Computed values

Task: estimate the transition-state theory on ωB97M-V//r2SCAN+rVV10 result for the reaction O-H* + LaCp3 → O-La(C5H5)2* + CpH (LaCp3 = tris(cyclopentadienyl)lanthanum) on amorphous SiO2 with 4.1 OH per nm² (1.45 nm² cell, gas at 10 Pa) (remark: r2SCAN+rVV10 missed its lab check on sticking probabilities; one patch of a glass that a learned potential made; the slab has a lower form).
Answer: Arrhenius activation energy of the reaction from the adsorbed state at 250 °C 0.67 eV, base-10 logarithm of the unimolecular rate constant from the adsorbed state in s⁻¹ at 250 °C 6.0, log10 of the reverse rate constant in s⁻¹ at 250 °C 4.0 and log10 of the reaction probability per surface collision at 250 °C 0.0